Simulation summary

[HSE06] W2Mo2SeTe7 in P3m1: electron effective mass = 0.64 m_e
[rVV10] niobium disulfide, 2D sheet: frequency of the lowest Γ-point optical mode (negative values denote imaginary frequencies) = 194.9 1/cm
[r2SCAN] Co4VHf3 in P4/mmm, (001)-plane biaxial strain: -1% (remark: doubtful): strain-induced change in total energy = 2.597 meV/atom, average in-plane stress (tensile positive) = -2.879 GPa
[r2SCAN] Ti5Nb in Amm2: formation energy = 0.1 eV atom⁻¹
[PBEsol] La6Bi3PSe2 in C2/m: density of states within about 0.4 eV of the Fermi energy = 0.402 states/eV per atom, shear modulus (VRH average) = 33.89 GPa, Hill-averaged Young's modulus = 86.32 GPa, Poisson's ratio (Hill) = 0.273, polycrystalline P-wave velocity = 3.842 km/s, S-wave velocity of the polycrystalline material = 2.146 km/s
[HSE06] ZnSrAsH in R-3m: calculated minimum direct energy gap = 2.349 eV
[r2SCAN] InRu4Nb3 in R-3m, (0001)-plane biaxial strain: +1.5%: mean atomic volume = 16 Å³/atom
[HSE12s] L21 AlNi2V: calculated band gap = 0.0 eV; vs experimental value: band gap = 0 eV (Heusler, a metal, no gap)
[rev-vdW-DF2] Sr2MgCl6 in C2/m: B0 = 29 GPa
[r2SCAN] Mo3NbTi2 in R-3m: mean atomic volume = 17 Å³/atom
[PBEsol] SnCdAu2S4 in Pmn21: reciprocal of the direction-averaged inverse hole effective mass = 0.745 m_e
[LDA] Ga2ZnV in I-4m2, [001] axis strained uniaxially by -1.2%: density of states within about 0.2 eV of the Fermi energy = 0.501 states/eV per atom, avg. Fermi velocity vF = 3.582 10⁵ m/s, strain-induced change in total energy = 1.504 meV/atom, stress along the uniaxial loading direction (positive for tension) = -2.747 GPa
[PBEsol] CuPt4Ni3 in P4/mmm, pressure: 5 GPa: calculated band gap = 0.0 eV
[PBEsol] VTiGe2 in Pmm2: S-wave velocity of the polycrystalline material = 3.081 km/s, θD^el = 417.6 K
[PET-OMat-S (machine-learned potential)] In2PdRh in P4/mmm, P4/mmm (form 1) before relaxation: single-crystal elastic constant C44 = 57.42 GPa, Poisson's ratio (Hill) = 0.389, polycrystalline P-wave velocity = 3.990 km/s, S-wave velocity of the polycrystalline material = 1.704 km/s, θD^el = 220.8 K
[HSE06] Ag2Au7 in P-31m (remark: without LO-TO splitting): highest Γ-point phonon frequency = 142 1/cm
[BEEF-vdW] Lu2GeO2 in I4/mmm: mean atomic volume = 19 Å³/atom
[MACE-MPA-0 (machine-learned potential)] Ni3GeSe4 in Pc: formation energy = -0.2 eV atom⁻¹
[HSE06] MoNbN2 in P-6m2: density of states within about 0.2 eV of the Fermi energy = 0.377 states/eV per atom, avg. Fermi velocity vF = 5.561 10⁵ m/s
[SevenNet-l3i5 (machine-learned potential)] MgSr2BaTe4 in P-1: mean atomic volume = 37 Å³/atom
[PBEsol] ZnPb3S2Se2 in P3m1: calculated band gap = 0.8 eV
[LAK] Ag3Ni2Y3 in P-62m, (0001)-plane biaxial strain: +2%: calculated band gap = 0.0 eV
[r2SCAN] AlAgGeS4 in I-4: formation energy = -0.7 eV atom⁻¹
[rev-vdW-DF2] BiCu3O4 in P63/mmc: formation energy = -0.6 eV atom⁻¹
[r2SCAN] AlCaCl5 in C2/c, keeping the CaTiCl5 lattice: calculated minimum direct energy gap = 4.252 eV
[TM] Ca2Si3O8 in C2/m: threshold energy for strong absorption (10 per micrometer) = 6.004 eV, reflectivity R(λ = 589 nm) = 8.809 %, real part of the complex refractive index at 589 nm = 1.844, k (589 nm) = 0.000, real part of the complex refractive index at 193 nm = 2.159, k (193 nm) = 0.192
[optB86b-vdW] BaSrCo4P8 in P4/mmm, +1% biaxial strain in the (001) plane: density of states within about 0.4 eV of the Fermi energy = 0.579 states/eV per atom, average in-plane stress (tensile positive) = 2.011 GPa
[r2SCAN] KFeO3 in R-3: electron effective mass = 5.02 m_e
[PBEsol+D3(BJ)] I2Br in C2, [100] axis strained uniaxially by -0.5%: calculated minimum direct energy gap = 1.490 eV
[PBEsol+D3(BJ)] GaSCl in P3m1: calculated band gap = 2.3 eV
[HSE06+D3] HgInTeI in P3m1, -0.8% biaxial strain in the (0001) plane: mean atomic volume = 37 Å³/atom
[SevenNet-0 (machine-learned potential)] ScPtAg2 in P4/mmm: mean atomic volume = 18 Å³/atom